At the r2SCAN level, the zirconium-hydrogen pair (Zr_Si–H_i) in α-quartz SiO2 (net spin 0 μB at charge +1 and 1 μB at charge 0) (remark: one charge is never the lowest (negative U); from an extrapolated curve; such barriers missed their lab check, and real ones can be far lower) shows a ΔE_b for electron capture, q = +1 (classical, from potential energy curves along the configuration coordinate) of 0.09 eV.